DFT results

clean Rh(111), ordered monolayer of the thiol C7H8S (R-SH → RS* + ½ H2, R = benzyl) by BEEF-vdW on rev-vdW-DF2 geometries (remark: this kind of calculation missed its lab check) -> surface density that minimises the energy per adsorbed molecule (3.22, 4.02 and 4.6 compared) 4.02 molecules/nm²
pristine (10-10) face of GaN, ordered monolayer of the thiol C6HF5S (R-SH → RS* + H*, R = pentafluorophenyl, H* on a surface anion) by optB88-vdW on rev-vdW-DF2 geometries (remark: this kind of calculation missed its lab check) -> surface density that minimises the energy per adsorbed molecule (2.43, 3.04 and 4.06 compared) 3.04 molecules/nm²
rutile TiO2, clean (110) surface, ordered monolayer of the carboxylic acid C12H24O3 (R-COOH → RCOO* + H*, R = 11-hydroxyundecyl, H* on a surface anion) by rev-vdW-DF2 (remark: this kind of calculation missed its lab check; sensitive to the slab's thickness; at one density or more, not every molecule is bonded to the surface; at one density or more, protons moved, so the layer isn't quite the equation's product) -> surface density that minimises the energy per adsorbed molecule (2.61, 3.49 and 5.23 compared) 2.61 molecules/nm²
bare tetragonal SrTiO3(001), SrO-ended, ordered monolayer of the amine C12H27N (R-NH2 → RNH2*, R = dodecyl) by rev-vdW-DF2 (remark: this kind of calculation missed its lab check) -> grafting density σ with the lower energy per molecule (tested at 3.3 and 4.95) 4.95 molecules/nm²